| Compound | Symmetry | Case | Method | Remark | γ_surf [J m⁻²] |
|---|---|---|---|---|---|
| tetragonal Al2RhRu | P4/mmm | (110) slab, 4.2 Å film | PW91 | doubtful: it includes the strain energy of another functional's geometry | 2.20 |
| Pb2SSe | R-3m | (11-20) surface, 8.6 Å film | GGA-PBE | - | 0.24 |
| damiaoite (In2Pt) | - | (111) slab, 11.0 Å film | GGA-PBE | doubtful: it includes the strain energy of another functional's geometry | 0.75 |
| monoclinic NiPt2Co4 | C2/m | (100) slab, 12.7 Å film | MACE-MPA-0 (machine-learned potential) | - | 2.14 |